Calculated properties

tetragonal Ge2 Mn2 Y1 in I4/mmm, No. 139, neutral native Y interstitial, 25 atoms per supercell by PBEsol+DMFT => largest long-lived d-shell local moment in the paramagnetic state 2.880 μB, max. d-shell μ_inst 3.219 μB
orthorhombic S1 Se3 W2 in Imm2, No. 44, neutral native W interstitial, 24 atoms per supercell by r2SCAN => calculated gap between the highest occupied and lowest unoccupied levels 0.000 eV
(001) orthorhombic B1 Ca2 F1 N2 surface in Pnma, No. 62, 5.0 Å slab by r2SCAN => VBM depth below vacuum 3.58 eV
FeAs4 in C2/m by HSE06 (remark: doubtful) => calculated minimum direct band gap 0.984 eV
tetragonal Au3 Hf2 in I4/mmm, No. 139 by r2SCAN => E_form -0.54 eV/atom
Hf4NiGe in I422 by PET-OMat-S (machine-learned potential) => lowest Γ-point phonon frequency excluding acoustic modes (imaginary reported as negative) 65.11 cm⁻¹
Mg1 Sc1 Zr2, (110)-oriented film, ~9 Å thick by PBEsol => WF 3.63 eV
rhombohedral Cd1 Cl2 in R-3m, No. 166, 2D form, N = 2 layers by r2SCAN => VBM depth below vacuum 8.35 eV
(100) monoclinic Ca2 Cu9 Sc1 surface in C2/m, No. 12, 12.2 Å slab by HSE06 => WF 3.17 eV
(101) tetragonal B2 V3 surface in P4/mbm, No. 127, 5.3 Å slab by r2SCAN => surface energy per unit area 4.05 J/m²
orthorhombic Au2 Ca1 Ge1 S4 in I222, No. 23 by HSE06 => calculated Eg 2.03 eV
tetragonal Co1 Fe2 Ga1 in P4/mmm, No. 123, Pd substituting for Co, 1 out of 8 by BEEF-vdW => N(E) within ~0.4 eV of EF 0.745 states/eV per atom, spin polarization P close to the Fermi level -63.40 %, total spin magnetic moment of the cell 47.52 μB, largest single-site spin moment (m_max) 2.473 μB